{"compound": "Bi2Sr3O8", "space_group": "No. 166", "method": "vdW-DF2", "electron effective mass [m0]": 0.22}
{"compound": "AlLuB2O6", "space_group": "No. 148", "method": "PBEsol", "electron effective mass [m0]": 1.33}
{"compound": "Ag2AsPN4", "space_group": "No. 82", "method": "PBEsol", "electron effective mass [m0]": 0.29}
{"compound": "Al5InAs3Sb3", "space_group": "No. 156", "method": "TASK", "electron effective mass [m0]": 0.15}
{"compound": "GaIn5P4As2", "space_group": "No. 156", "method": "HSE06", "electron effective mass [m0]": 0.08}
{"compound": "AgNa2RbS2", "space_group": "No. 58", "method": "HSE06", "electron effective mass [m0]": 0.46}
{"compound": "Zn2Hg2MgSe5", "space_group": "No. 119", "method": "PBEsol", "electron effective mass [m0]": 0.05}
{"compound": "cubic perovskite HgCsF3", "system": "ε_biax = -2.4% in the (111) plane", "method": "PBEsol+D3(BJ)", "electron effective mass [m0]": 0.33}
{"compound": "ordered Sn0.5Ge0.25Si0.25", "space_group": "No. 12", "method": "MGGAC", "remark": "doubtful", "electron effective mass [m0]": 0.18}
{"compound": "BiAsTe3", "space_group": "No. 11", "method": "LDA", "electron effective mass [m0]": 0.16}
{"compound": "GaAgMgTe3", "space_group": "No. 8", "method": "r2SCAN", "electron effective mass [m0]": 0.13}
{"compound": "InRhTiMg", "space_group": "No. 216", "method": "HSE06", "electron effective mass [m0]": 0.97}
{"compound": "ZnSnSeTe", "space_group": "No. 6", "method": "r2SCAN", "remark": "doubtful: the gap is so narrow that the bands may be inverted", "electron effective mass [m0]": 0.16}
{"compound": "Zn2MgSSe2", "space_group": "No. 36", "method": "BLYP", "electron effective mass [m0]": 0.15}
{"compound": "CsBe4As3", "space_group": "P4/mmm", "method": "r2SCAN", "electron effective mass [m0]": 0.36}
{"compound": "Al2ZnSeTe3", "space_group": "No. 1", "method": "r2SCAN", "electron effective mass [m0]": 0.23}
{"compound": "ordered Ga0.8Al0.2P", "space_group": "No. 119", "method": "optB88-vdW", "electron effective mass [m0]": 0.13}
{"compound": "Cu2Cs2Cl2IBr", "space_group": "No. 38", "method": "BEEF-vdW", "electron effective mass [m0]": 0.34}
{"compound": "Li2RbPSe3S", "space_group": "Cm", "method": "PBEsol", "electron effective mass [m0]": 0.57}
{"compound": "Li2KSb", "space_group": "No. 225", "method": "r2SCAN", "electron effective mass [m0]": 0.47}
{"compound": "rock-salt LiCl", "space_group": "No. 225", "method": "PBEsol", "electron effective mass [m0]": 0.46}
{"compound": "Al3Y4N7", "space_group": "No. 160", "method": "HSE06", "electron effective mass [m0]": 0.35}
{"compound": "Sr2SeS2", "space_group": "C2/m", "method": "PBEsol", "electron effective mass [m0]": 0.33}
{"compound": "ScSbCr2O6", "space_group": "No. 146", "method": "PBEsol", "remark": "not the ground state; doubtful", "electron effective mass [m0]": 2.48}